sapphire (Al2O3), silicon on the aluminum site neighboring zinc on the aluminum site, charge -1, spin 1/2, about C1 symmetry, nucleus: O with 3 Al at 1.80 to 1.91 Å, 2.3 Å from the atom with the most spin
functional: r2SCAN on HSE06 geometries
remark: this charge is never the stable one; in a test radical the isotropic part was over 25% off the all-electron value
isotropic ¹⁷O hyperfine coupling a: -103 MHz
axial ¹⁷O hyperfine coupling b (A∥ = a + 2b): -11.7 MHz

monoclinic HfO2 [P21/c, monoclinic], silicon on the hafnium site neighboring titanium on the hafnium site, charge +1, spin 1/2, about C1 symmetry, nucleus: O with 3 Hf at 2.04 to 2.14 Å, 4.8 Å from the atom with the most spin
functional: r2SCAN on HSE06 geometries
remark: a lower, rearranged state exists; in a test radical the isotropic part was over 25% off the all-electron value
isotropic ¹⁷O hyperfine coupling a: -6.93 MHz
axial ¹⁷O hyperfine coupling b (A∥ = a + 2b): -5.67 MHz

monoclinic ZrO2 [P21/c, monoclinic], sulfur on the oxygen site, charge +3, spin 1/2, on the O site with 3 Zr at a mean 2.09 Å, about C1 symmetry, nucleus: O with 1 S at 1.64 Å and 3 Zr at 2.25 to 2.38 Å, 1.64 Å from the atom with the most spin
functional: r2SCAN on HSE06 geometries
remark: this charge is never the stable one; in a test radical the isotropic part was over 25% off the all-electron value
isotropic ¹⁷O hyperfine coupling a: -20.2 MHz
axial ¹⁷O hyperfine coupling b (A∥ = a + 2b): -19.1 MHz

α-quartz GeO2 [P3121, trigonal], hafnium on the germanium site, charge +1, spin 1/2, about C1 symmetry, nucleus: O with 1 Ge at 1.74 Å and 1 Hf at 1.90 Å, 3.05 Å from the atom with the most spin
functional: PBEsol on HSE06 geometries
isotropic ¹⁷O hyperfine coupling a: -3.57 MHz
axial ¹⁷O hyperfine coupling b (A∥ = a + 2b): -11.7 MHz
quadrupole coupling eQVzz/h of ¹⁷O: -4.23 MHz
net spin on the atom (in its Voronoi cell): 0.077 electrons